First-principles data

mBEEF run on Ta5HfN6 [P-3m1], phosphorus incorporated on the nitrogen sublattice (site 3 of 3), 1 of 24 replaced finished: density of states N(E) averaged over approximately EF ± 0.4 eV = 0.300 states/eV per atom
r2SCAN run on Cr2ScRbO8 [C2/m] finished: lattice parameter a = 9.050 angstrom, b lattice parameter = 5.607 angstrom, c-axis lattice parameter = 8.100 angstrom
r2SCAN+SOC run on Ag3Te(0001) surface [P63/mmc], 9.5 Å thin film finished: E_vac − EF = 4.2 eV
r2SCAN+D3(BJ) run on Re2STe3 [P-1], 2D sheet, N = 2 layers finished: energy of cleavage = 0.4 J/m^2
PBEsol run on In5Rh [Pmma], neutral interstitial nitrogen, 24 atoms per supercell finished: density of states N(E) averaged over approximately EF ± 0.4 eV = 0.370 states/eV per atom
r2SCAN run on WTi [Pmmn], neutral titanium antisite on the tungsten site (next to 12 Ti and 2 W), 32 atoms per supercell finished: largest atomic shift in the host crystal = 0.065 angstrom
LDA run on VSe2 [C2/m] (remark: doubtful: it includes the strain energy of another functional's geometry) finished: formation enthalpy = -0.7 eV per atom
r2SCAN run on NiSc2Mg [P4/mmm] finished: formation enthalpy = -0.3 eV per atom
HSE06 run on Hg2Cd3STe4(010) surface [P1], 9.0 Å thin film finished: EA = 3.9 eV
PBEsol+DMFT run on MnFe2Co3 [Cmmm] finished: largest lasting magnetic moment of any d shell in the paramagnetic regime = 2.351 μ_B, largest instantaneous d-shell moment m_inst = 2.902 μ_B
HSE06 run on InCdPS(11-20) surface [R3m], 4.1 Å thin film finished: γ_surf = 0.4 J/m^2
r2SCAN run on BaCo2Si2 [I4/mmm], Ga substituting for Si, 1 in 10 finished: substitutional energy = 0.7 eV
PBEsol run on L12 Al3Dy finished: net magnetization = 1.2 μB per atom
BEEF-vdW run on Zn6La2Ge3 [P-62m], indium incorporated on the zinc sublattice (7-fold site), 1 of 18 replaced finished: density of states N(E) averaged over approximately EF ± 0.4 eV = 0.264 states/eV per atom
r2SCAN run on GeSi4C5 [C2] finished: lattice parameter a = 9.935 angstrom, b lattice parameter = 4.465 angstrom, c-axis lattice parameter = 7.026 angstrom
HISS run on Mg4Zn3 [R-3] finished: density of states N(E) averaged over approximately EF ± 0.4 eV = 0.266 states/eV per atom
r2SCAN run on InZnPt, slab model of the (110) surface, roughly 11 Å in thickness, outermost In sites occupied by Ga (remark: doubtful) finished: density of states N(E) averaged over approximately EF ± 0.2 eV = 0.441 states/eV per atom
HSE06 run on BaPt2GeBi(100) surface [P21/m], 9.5 Å thin film finished: density of states N(E) averaged over approximately EF ± 0.2 eV = 0.395 states/eV per atom
OFR2 run on Au2N4TeSe [P1] (remark: doubtful: it includes the strain energy of another functional's geometry) finished: AuN2Te–AuN2Se mixing energy (P-1 endmembers as reference) = 1.624 meV per atom
GAM run on HfSc2Ba3O9 [P-3m1], neutral hafnium antisite on the scandium site, 30 atoms per supercell finished: density of states N(E) averaged over approximately EF ± 0.4 eV = 0.742 states/eV per atom
PBEsol run on Cd3BeSeTe3 [Cm] finished: V/N = 29 Å³/atom
r2SCAN run on Al6Zn2Sr [P4/mmm], calcium incorporated on the strontium sublattice, 1 of 4 replaced finished: substitutional energy = -0.1 eV
TASK run on wurtzite CdSe [P63mc], chromium incorporated on the cadmium sublattice, 1 of 18 replaced finished: M_tot per cell = 4 μ_B, highest spin moment of any atom = 3.612 μ_B
GAM run on BaMg2S3 [Immm], (010) surface, 10.3 Å film finished: ionization potential (IP) = 4.9 eV